AgNO<sub>3</sub> (R-3c, rhombohedral), cadmium substituting for silver, 1 in 6 by MACE-MPA-0+D3(BJ) (machine-learned potential) => substitution energy -1.33 eV
CaLa<sub>3</sub>Pt<sub>2</sub> (Pmc2<sub>1</sub>, orthorhombic) by PET-OMat-S (machine-learned potential) => G<sub>Hill</sub> 12.36 GPa, Young's modulus (Voigt–Reuss–Hill average) 34.15 GPa, Poisson's ratio (Voigt–Reuss–Hill average) 0.381, longitudinal sound velocity v<sub>l</sub> (polycrystalline) 2.813 km s⁻¹, v<sub>t</sub> (polycrystal) 1.232 km s⁻¹, Debye temperature from elastic constants 135.1 K
CsBeBr<sub>3</sub> (R3m, rhombohedral), neutral copper interstitial, 35-atom cell by N12 => net spin magnetic moment per cell 0.998 μB, maximum local spin moment 0.210 μB
Pt9Zn2In (P4/mmm), neutral Zn vacancy, 24-atom cell, from the pure elements by PET-OMat-S (machine-learned potential) => formation energy E<sub>f</sub> 2.15 eV
AuAl (P63/mcm) by vdW-DF2 (remark: doubtful: it includes the strain energy of another functional's geometry) => E<sub>form</sub> -0.30 eV/atom; vs experiment: AuAl (phase not stated): formation enthalpy -18.5 kcal/mol (298 K)
CoPtNi<sub>3</sub> (R3m, rhombohedral) by MVS => density of states within about 0.2 eV of the Fermi energy 1.263 states/eV per atom, DOS spin polarization near E<sub>F</sub> -78.13 %, maximum local spin moment 1.961 μB
ZrIrAs (Imm2), (100) surface, 6.2 Å film by mBEEF => density of states within about 0.2 eV of the Fermi energy 0.440 states/eV per atom
Cd<sub>5</sub>Zn<sub>3</sub>S<sub>7</sub>Se (P3m1, trigonal), iodine substituting for sulfur (site 5 of 7), 1 in 21 by r2SCAN meta-GGA => substitution energy 1.77 eV
Nb<sub>6</sub>Mo<sub>5</sub>Co (Immm, orthorhombic) by r2SCAN meta-GGA => unit-cell parameter a 4.512 Å, unit-cell edge length b 6.379 Å, unit-cell parameter c 13.58 Å, crystal density 9.315 g/cm3, average nearest-neighbor distance 2.750 Å, minimum distance between any two atoms 2.728 Å
Pb<sub>4</sub>CdS<sub>3</sub>Te<sub>2</sub> (C2/m, monoclinic) by HSE06 hybrid DFT => unit-cell parameter a 7.439 Å, unit-cell edge length b 4.297 Å, unit-cell parameter c 17.76 Å, crystal density 7.635 g/cm3, average nearest-neighbor distance 2.986 Å, mean separation ⟨d⟩ between sulfur and its 6 closest neighbors 2.944 Å
Hf<sub>2</sub>RuRh (P4/mmm, tetragonal), (110) face, 6.8 Å film by DFT-LDA => computed energy band gap 0.00 eV
LaIrNi<sub>2</sub> (R3m, rhombohedral), silver substituting for iridium, 1 in 8 by HSE12s => density of states within about 0.4 eV of the Fermi energy 0.468 states/eV per atom
MgZn2S2Se (Imm2), (010) surface, 11.8 Å film by vdW-DF2 => computed energy band gap 2.31 eV
Pd20Te7 (R-3), Ag substituting for Pd (site 3 of 4), 1 in 20 by HSE06 hybrid DFT => density of states within about 0.4 eV of the Fermi energy 0.330 states/eV per atom
PbRu<sub>2</sub>ZrO<sub>6</sub> (R3, rhombohedral) by r2SCAN meta-GGA => unit-cell parameter a 5.488 Å, unit-cell parameter c 14.06 Å
Au3Ag2In4 (P3m1), (11-20) surface, 6.7 Å film by r2SCAN meta-GGA (remark: doubtful) => density of states within about 0.2 eV of the Fermi energy 0.439 states/eV per atom
Ti<sub>5</sub>TaC<sub>5</sub> (P-1, triclinic), neutral tantalum on the titanium site (site 2 of 3), 33-atom cell, from the pure elements by r2SCAN meta-GGA => formation energy E<sub>f</sub> 0.32 eV
Mg<sub>3</sub>RhZn<sub>8</sub> (R3m, rhombohedral), tin substituting for zinc (site 3 of 4), 12.5% Sn by SCAN+rVV10 (remark: doubtful) => density of states within about 0.4 eV of the Fermi energy 0.285 states/eV per atom
La<sub>2</sub>MnIr<sub>3</sub>P<sub>4</sub> (P-4m2, tetragonal), neutral vacant phosphorus site (site 1 of 3), 30-atom cell, from the pure elements by PET-OMat-S (machine-learned potential) => formation energy E<sub>f</sub> 2.01 eV
Mo<sub>3</sub>FeS<sub>4</sub> (P-1, triclinic) by HSE06 hybrid DFT (remark: doubtful: it includes the strain energy of another functional's geometry) => E<sub>form</sub> -0.75 eV/atom
beta-V2O5 (P21/m) by r2SCAN+rVV10 (remark: doubtful: it includes the strain energy of another functional's geometry) => E<sub>form</sub> -2.46 eV/atom; vs experiment: V2O5 (Pmmn): formation enthalpy -1558 kJ/mol, or -2.3064 eV/atom (298 K)
In4AlSb5 (I-4), neutral Al vacancy, 40-atom cell, from the pure elements by rVV10 (remark: doubtful: it includes the strain energy of another functional's geometry) => formation energy E<sub>f</sub> 1.44 eV
V3B2 (P4/mbm), Br substituting for B, 1 in 12 by r2SCAN meta-GGA => substitution energy 5.12 eV
wolframite-type GaTaO<sub>4</sub> (P2/c, monoclinic), carbon substituting for oxygen (next to 2 Ga and 1 Ta), 1 in 16 by MACE-MPA-0 (machine-learned potential) => substitution energy 7.71 eV
TaNb2C3 (P4/nmm) by SG4 (remark: doubtful: it includes the strain energy of another functional's geometry) => E<sub>form</sub> -0.66 eV/atom
Ni6PtGe4 (P3m1) by r2SCAN meta-GGA => density of states within about 0.4 eV of the Fermi energy 0.557 states/eV per atom
BaY2S3 (P-3m1) by HSE06 hybrid DFT => density of states within about 0.4 eV of the Fermi energy 0.320 states/eV per atom
CN (Pnnm, orthorhombic) by DD-PBE0 => computed widest gap in the density of states around E<sub>F</sub> 5.524 eV, computed HOMO-LUMO gap 5.524 eV
Ba<sub>3</sub>Ga<sub>4</sub>Si<sub>2</sub> (C2/m, monoclinic), aluminum substituting for silicon, 1 in 6 by r2SCAN+SOC => density of states within about 0.4 eV of the Fermi energy 0.434 states/eV per atom
MgPd2Ga (P63/mmc), Sn substituting for Ga, 1 in 8 by GGA-PBEsol => density of states within about 0.4 eV of the Fermi energy 0.402 states/eV per atom
Cs<sub>4</sub>RhO<sub>4</sub> (I4/m, tetragonal), (100) face, 17.2 Å film by SCAN+rVV10 (remark: not the ground state) => magnetization M 0.33 μB/atom
Ba3Pd2Ag7 (C2/m), neutral Ag interstitial, 36-atom cell, from the pure elements by DFT-LDA (remark: doubtful: it includes the strain energy of another functional's geometry) => formation energy E<sub>f</sub> 1.67 eV